According to harmonic transition-state theory on r2SCAN+rVV10//rev-vdW-DF2, the splitting of Si3H8* into SiH3SiH2* and SiH3* on the silicon-terminated (10-12) face of NbSi2 already carrying 6.5 adsorbed bromine atoms per square nanometer (surface cell area 1.53 nm²) (remark: the same calculation in rev-vdW-DF2 missed its lab check on clean surfaces' barriers; the surface itself rearranges; the layer rearranges into a higher form than its reference, and a lower one may exist; an adsorbed state may be short-lived; only an estimate, as no saddle converged) has a log10(k_rev/s⁻¹) at 300 °C, per site at unit coverages of -11.6.
At the harmonic transition-state theory on r2SCAN+rVV10//rev-vdW-DF2 level, the reaction MoH2(Cp)* → MoH(Cp)* + H* on Mo(110) (remark: the same calculation in rev-vdW-DF2 missed its lab check on barriers; an adsorbate's ring lies on the surface, and has nearly left its metal) shows a log10(k_rev/s⁻¹) at 300 °C, per site at unit coverages of 8.6.
At the harmonic transition-state theory on r2SCAN+rVV10//rev-vdW-DF2 level, the reaction SiBr3N(CH3)2* → SiBr2N(CH3)2* + Br* on Sc/Si-terminated ScSi(010) (axes c < a < b) (remark: the same calculation in rev-vdW-DF2 missed its lab check on barriers; it probably has a faster way to split; no saddle, as the path falls straight to the products; a reactant or product has no intact minimum; further bonds break past the saddle) shows a log10(k_rev/s⁻¹) at 300 °C, per site at unit coverages of -9.5.
At the harmonic transition-state theory on RPBE//rev-vdW-DF2 level, the surface reaction WOCl4_ad → WOCl3_ad + Cl_ad on Si-terminated WSi2(112) (tetragonal phase) in the presence of 12.1 coadsorbed O per nm² (surface cell area 1.24 nm²) (remark: the surface itself rearranges; the layer rearranges into a higher form than its reference, and a lower one may exist; an adsorbed state may be short-lived; the barrier may be far too high, as the path may not begin at the reactant's lowest pose; may include a further rebuilding of the surface; a lower path, on which other bonds change too, may exist) shows a log10(k_rev/s⁻¹) at 300 °C, per site at unit coverages of 4.8.
According to harmonic transition-state theory on RPBE//rev-vdW-DF2, SiH3Cl* → SiH2Cl* + H* on a NiSi(111) slab (Ni/Si-terminated) with a preadsorbed EtCp coverage of 1.9 nm⁻² (surface cell area 1.54 nm²) (remark: no saddle, as the path falls straight to the products) has a log10(k_rev/s⁻¹) at 300 °C, per site at unit coverages of 0.4 and a log10 γ (reaction probability per gas-phase collision with the surface, no blocking by the layer, 300 °C) of -6.6.
At the harmonic transition-state theory on r2SCAN+rVV10//rev-vdW-DF2 level, the reaction Ru(dmbd)(CO)3* → Ru(dmbd)(CO)2* + CO* on Ru(10-15) (dmbd: 2,3-dimethylbutadiene) (remark: the same calculation in rev-vdW-DF2 missed its lab check on barriers; a bond is so stretched that an adsorbate may be little more than its pieces; an earlier saddle may be higher; it probably has a faster way to split) shows a log10(k_rev/s⁻¹) at 300 °C, per site at unit coverages of 1.8.
According to harmonic transition-state theory on optB88-vdW//rev-vdW-DF2, the reaction CoCl2* → CoCl* + Cl* on Si-terminated CoSi2(111) precovered with 16.1 Si per nm² (1.12 nm² cell) (remark: the same calculation in rev-vdW-DF2 missed its lab check on clean surfaces' barriers) has a log10(k_rev/s⁻¹) at 300 °C, per site at unit coverages of 4.1 and a log10 of the reactive sticking coefficient at 300 °C of 0.0.
According to harmonic transition-state theory on r2SCAN+rVV10//rev-vdW-DF2, H loss from adsorbed Mo(NH3)I2 to give Mo(NH2)I2* and H* on β-Mo2N(001) with Mo/N termination (remark: the same calculation in rev-vdW-DF2 missed its lab check on barriers; the program warned about an electronic state; the barrier may be too low, as DFT didn't follow the whole path) has a log10(k_rev/s⁻¹) at 300 °C, per site at unit coverages of -2.8.
According to harmonic transition-state theory on optB88-vdW//rev-vdW-DF2, the dissociation of Si3H8* into SiH3SiH2* and SiH3* on the Si-terminated NiSi2(111) slab precovered by PF3 at 1.7 per nm² (surface cell area 1.15 nm²) (remark: the same calculation in rev-vdW-DF2 missed its lab check on clean surfaces' barriers; an adsorbed state may be short-lived; only an estimate, as no saddle converged) has a log10(k_rev/s⁻¹) at 300 °C, per site at unit coverages of -5.9.
According to harmonic transition-state theory on RPBE//rev-vdW-DF2, cleavage of Si2H6* into SiH3SiH2* + H* on a tetragonal MoSi2(112) slab terminated by Si and pre-covered by 1.8 C6H6 per nm² (surface cell area 1.65 nm²) (remark: an adsorbed state may be short-lived; DFT didn't follow the whole path) has a log10(k_rev/s⁻¹) at 300 °C, per site at unit coverages of 2.6.
At the harmonic transition-state theory on r2SCAN+rVV10//rev-vdW-DF2 level, the reaction SiH3CH3* → CH3* + SiH3* on Co/Si-terminated CoSi(100) precovered with 3.2 Me-amd per nm² (1.56 nm² cell, Me-amd: N,N'-dimethylacetamidinate) (remark: the same calculation in rev-vdW-DF2 missed its lab check on clean surfaces' barriers; the layer has a lower arrangement that the search missed; the slab's lower magnetic state isn't used) shows a log10(k_rev/s⁻¹) at 300 °C, per site at unit coverages of 0.3 and a log10 γ (reaction probability per gas-phase collision with the surface, no blocking by the layer, 300 °C) of -9.6.
At the harmonic transition-state theory on rev-vdW-DF2 level, the reaction Ti(CH3)Cp2* → Ti(CH3)(Cp)* + (Cp)* on Si/Ti-terminated C54-TiSi2(131) (axes a < b < c) (remark: this method missed its lab check on barriers) shows a log10(k_rev/s⁻¹) at 300 °C, per site at unit coverages of -2.3.
At the harmonic transition-state theory on r2SCAN+rVV10//rev-vdW-DF2 level, AlH(CH3)2F* + RuF4* → Ru(CH3)F4* + AlH(CH3)F* on RuAl(110) (Al/Ru termination) (remark: the same calculation in rev-vdW-DF2 missed its lab check on barriers; only an estimate, as no saddle converged; the slab's lower magnetic state isn't used) shows a log10(k_rev/s⁻¹) at 300 °C, per site at unit coverages of -1.4.
According to harmonic transition-state theory on r2SCAN+rVV10//rev-vdW-DF2, the reaction Ir(CO)* → Ir* + CO* on Al/Ir-terminated IrAl(110) precovered with 6.8 Al(CH3) per nm² (1.02 nm² cell) (remark: the same calculation in rev-vdW-DF2 missed its lab check on clean surfaces' barriers; the layer rearranges into a higher form than its reference, and a lower one may exist; the barrier may be too high, as the path starts above the reactants' lowest state) has a log10(k_rev/s⁻¹) at 300 °C, per site at unit coverages of 5.6.
According to harmonic transition-state theory on RPBE//rev-vdW-DF2, the reaction Hf(MeCp)2* + H* → Hf(MeCp)* + MeCpH* on Si-terminated HfSi(210) (axes b < c < a) (MeCpH: 1-methylcyclopentadiene) (remark: only an estimate, as no saddle converged) has a log10(k_rev/s⁻¹) at 300 °C, per site at unit coverages of 11.4.
According to harmonic transition-state theory on r2SCAN+rVV10//rev-vdW-DF2, the reaction TiCpCl2* → TiCpCl* + Cl* on Si/Ti-terminated Ti5Si3(0001) (remark: the same calculation in rev-vdW-DF2 missed its lab check on barriers; run without spin, with rev-vdW-DF2's change with spin added; the program warned about an electronic state) has a log10(k_rev/s⁻¹) at 300 °C, per site at unit coverages of 4.1.
According to harmonic transition-state theory on RPBE//rev-vdW-DF2, the formation of Hf(N(CH3)2)3* and (Cp)* from Hf(N(CH3)2)3(Cp)* on HfN(100) terminated by both Hf and N atoms (remark: a much lower path may exist; only an estimate, as no saddle converged) has a log10(k_rev/s⁻¹) at 300 °C, per site at unit coverages of -9.1 and a log10 of the reactive sticking coefficient at 300 °C of -23.5.
According to harmonic transition-state theory on rev-vdW-DF2, the reaction SiH3Cl* → SiH2Cl* + H* on Si-terminated TaSi2(10-12) precovered with 7.9 CH3 per nm² (surface cell area 1.53 nm²) (remark: this method missed its lab check on clean surfaces' barriers; the surface itself rearranges; the layer has a lower arrangement that the search missed) has a log10(k_rev/s⁻¹) at 300 °C, per site at unit coverages of 2.5.
At the harmonic transition-state theory on RPBE//rev-vdW-DF2 level, CCHC(a) → CHC(a) + C(a) on Rh(211) precovered with 19.7 × 10¹⁴ O atoms/cm² (surface cell area 1.07 nm²) (remark: the surface itself rearranges; the layer rearranges into a higher form than its reference, and a lower one may exist; an adsorbed state may be short-lived; may include a further rebuilding of the surface) shows a log10(k_rev/s⁻¹) at 300 °C, per site at unit coverages of -2.0.
According to harmonic transition-state theory on r2SCAN+rVV10//rev-vdW-DF2, the reaction AlH(CH3)2Cl* + Cu* → AlH(CH3)Cl* + Cu(CH3)* on Al/Cu-terminated θ-CuAl2(101) (remark: the same calculation in rev-vdW-DF2 missed its lab check on barriers; the saddle is only one stage's, and another may be higher; the barrier may be far too high, as the path may not begin at the reactant's lowest pose; DFT didn't follow the whole path) has a log10(k_rev/s⁻¹) at 300 °C, per site at unit coverages of 5.4.
At the harmonic transition-state theory on rev-vdW-DF2 level, SiH2Cl2* → SiH2Cl* + Cl* on Si-terminated IrSi(011) (b < a < c) with 7.6 Si nm⁻² preadsorbed (surface cell area 1.57 nm²) (remark: this method missed its lab check on clean surfaces' barriers; the surface itself rearranges) shows a log10(k_rev/s⁻¹) at 300 °C, per site at unit coverages of 0.3.
According to harmonic transition-state theory on r2SCAN+rVV10//rev-vdW-DF2, the reaction AlH(CH3)2* → Al(CH3)2* + H* on Al/Ni-terminated NiAl(110) precovered with 7.5 CH3 per nm² (0.94 nm² cell) (remark: the same calculation in rev-vdW-DF2 missed its lab check on clean surfaces' barriers; the layer rearranges into a higher form than its reference, and a lower one may exist; an adsorbed state may be short-lived; the layer rearranges into a lower form than its reference; the layer has a lower arrangement that the search missed; counts from the reactant's rearranged layer; the top may be too high, as its layer is in a higher form than the reactant's) has a log10(k_rev/s⁻¹) at 300 °C, per site at unit coverages of 10.2.
At the harmonic transition-state theory on r2SCAN+rVV10//rev-vdW-DF2 level, the dissociation of AlH(CH3)2* into AlH(CH3)* and CH3* on the Al-terminated Al3Ta(110) slab precovered by CH3O at 8.6 per nm² (surface cell area 1.4 nm²) (remark: the same calculation in rev-vdW-DF2 missed its lab check on clean surfaces' barriers; the surface itself rearranges; the layer rearranges into a lower form than its reference; an adsorbed state may be short-lived; the layer rearranges into a higher form than its reference, and a lower one may exist; the layer has a lower arrangement that the search missed; only an estimate, as no saddle converged) shows a log10(k_rev/s⁻¹) at 300 °C, per site at unit coverages of 3.5.
At the harmonic transition-state theory on RPBE//rev-vdW-DF2 level, the reaction Ti(NH3)CpCl* → Ti(NH3)(Cp)* + Cl* on N/Ti-terminated TiN(100) (remark: a lower minimum than the products' lies just after the saddle) shows a log10(k_rev/s⁻¹) at 300 °C, per site at unit coverages of 12.1.